First-principles data

At the revPBE level, TiV2NbO8 (Cmmm) shows a D(E) averaged from about 0.4 eV below to about 0.4 eV above EF of 0.427 states/eV per atom, a spin polarisation of the electronic states near the Fermi level of 91.69 % and a largest atomic spin magnetic moment of 1.304 μB.
At the r2SCAN+D3(BJ) level, Ag4In7Sn (P-43m) shows a D(E) averaged from about 0.4 eV below to about 0.4 eV above EF of 0.372 states/eV per atom.
At the r²SCAN level, TiV4Si3 (I4/mcm) ((001) biaxial strain, ε = -3%) (remark: doubtful: the average over energy may be far from the value at the Fermi level itself, and can even change the other way) shows a D(E) averaged from about 0.4 eV below to about 0.4 eV above EF of 0.798 states/eV per atom.
According to PBEsol, Nb3VO8 (Cmmm) (+2.4% uniaxial strain along [001]) has a D(E) averaged from about 0.4 eV below to about 0.4 eV above EF of 0.504 states/eV per atom, a spin polarisation of the electronic states near the Fermi level of 30.37 %, a largest atomic spin magnetic moment of 1.920 μB, an E(ε) − E(0) of 4.283 meV per atom and a longitudinal stress in uniaxial tension (+) or compression (−) of 5.265 GPa.